GGA-PBEsol gives the O interstitial solute at the 64° (8 -9 1 12)/(3 2 -5 -18) asymmetric GB in hcp-Ru (site ranked 30 of 159 from the most stable by a learned potential, 0.8 solute atoms per nm²) (remark: not checked against measurements) a ΔE_seg (reference: solute at its most stable site in bulk Ru, negative = favourable) of -1.93 eV.